First-principles data

| Formula | Symmetry | System | Method | Change in the relaxation volume on pairing [Å³] | Largest displacement of a host atom [Å] | Bader charge of Zr [e] | Shortest Zr-Cu distance [Å] | Displacement of Zr off the lattice site [Å] | Bader charge of H [e] |
|---|---|---|---|---|---|---|---|---|---|
| Cu | Fm-3m | Zr-H pair (Zr on Cu's site and interstitial H), 108-site supercell, 2.07 Å apart, sharing 4 host neighbours, H beside 5 Cu | DFT (r2SCAN) | 0.6 | 0.14 | 1.51 | 2.60 | 0.09 | -0.36 |